With r2SCAN meta-GGA, we obtain for Sr<sub>3</sub>MgPdO<sub>6</sub> (R-3c) (T = 600 K) a median free path (heat carriers) of 13 nm, a median speed (heat carriers) of 3.3 km/s and a median lifetime (heat carriers) of 3.1 ps.
With HSE06 hybrid DFT, we obtain for dicesium pentasulfide (Cs<sub>2</sub>S<sub>5</sub>) (P2<sub>1</sub>2<sub>1</sub>2<sub>1</sub>) an electronic permittivity of 3.61, a refractive index of 1.90, a birefringence of 0.121, a reflectance below the gap of 0.096 and an electronic polarisability of 24.3 Å³ per formula unit.
With r²SCAN+rVV10, we obtain for CdIn<sub>4</sub>Sb<sub>4</sub>Se (R3m) (remark: may be too low, without LO-TO splitting) a highest phonon frequency of 211 cm-1.
With r²SCAN+rVV10, we obtain for tantalum trisulphide (TaS<sub>3</sub>) (P2<sub>1</sub>/m) a cohesive energy with spin-orbit coupling of 5.22 eV/atom.
With r2SCAN meta-GGA, we obtain for AuGaO<sub>2</sub> (P6<sub>3</sub>/mmc) (T = 300 K) a frequency below which heat is carried in 100 nm grains (50%) of 101 cm-1 and a frequency below which heat is carried in 100 nm grains (90%) of 253 cm-1.
With r2SCAN meta-GGA, we obtain for InCrO<sub>4</sub>F (C2/m) (remark: has imaginary modes) a most imaginary phonon frequency of -39 cm-1, a highest phonon frequency of 1045 cm-1 and a highest longitudinal phonon frequency at gamma of 1044 cm-1.
With r2SCAN meta-GGA, we obtain for Zn<sub>2</sub>P<sub>2</sub>S<sub>7</sub> (C2) (remark: signs depend on the cell's orientation) a Pockels coefficient (r41) of -1.14 pm/V and a Pockels coefficient (r52) of -0.65 pm/V.
With r²SCAN+U and HSE06, we obtain for NiGeO2 (P1) a largest shear thickness coupling k2 of 31.4 %, a largest clamped film e31f of 3.12 C/m² and a largest harvesting figure of 41.9 GPa.
With r²SCAN+U and HSE06, we obtain for pyrochlore Hg<sub>2</sub>Ni<sub>2</sub>OF<sub>6</sub> a highest polar longitudinal frequency of 511 cm-1.
With r²SCAN+rVV10 and r²SCAN, we obtain for formicaite (calcium methanoate) an electron Frohlich coupling of 12.4, a hole Frohlich coupling of 21.3 and a mean longitudinal polar phonon of 34 meV.
With r2SCAN meta-GGA, we obtain for half-Heusler ScPdSb a highest phonon frequency of 250 cm-1, a highest longitudinal phonon frequency at gamma of 230 cm-1, a mean phonon frequency of 158 cm-1, a Debye temperature of the mean phonon frequency of 304 K, a widest phonon gap of 28 cm-1 and a zero point energy of 29.4 meV/atom.
With HSE06 with spin–orbit coupling, we obtain for electron carriers in C₁₈H₁₅AgN₄O₄ (P-1, no. 2) (remark: The electrons are so heavy that they may hop rather than move in bands, which the calculation assumes) a highest power factor over relaxation time (300 K) of 5.0 ×10¹⁰ W/(m K² s), a highest power factor over relaxation time (600 K) of 4.2 ×10¹⁰ W/(m K² s) and a highest power factor over relaxation time (900 K) of 4.8 ×10¹⁰ W/(m K² s).